Compound  System  Theory  Remark  Ga 2p core-level binding energy shift relative to the Ga average in the defect-free film [eV]
non-crystalline In-Ga oxide of metal composition In:Ga = 3:1  Ga atom (neighbours O at 1.86, 1.89 and 1.89 Å; H at 1.53 Å; nearest metal In at 3.00 Å; 1.53 Å from the defect) at an O vacancy holding two H (charge 0; as two H on metals; the missing O was bonded to 1 In and 2 Ga; nearest metals Ga at 1.8 Å, In at 2.2 Å, Ga at 2.5 Å, Ga at 2.9 Å and Ga at 3.5 Å)  r²SCAN ΔSCF  not checked against measurements; a learned potential made the glass  -0.73
amorphous form of Ga2O3  Ga atom (neighbours O at 1.83, 1.86, 1.88 and 1.95 Å; nearest metal Ga at 3.00 Å; 1.92 Å from the defect) at an O vacancy (charge +2; the missing O was bonded to 4 Ga; nearest metals Ga at 1.9 Å, Ga at 2.1 Å, Ga at 2.4 Å, Ga at 2.6 Å and Ga at 3.1 Å)  LAK ΔSCF on r²SCAN geometries  not checked against measurements; a learned potential made the glass; without the cell's charged background, about 0.2 eV higher per unit of positive charge  0.43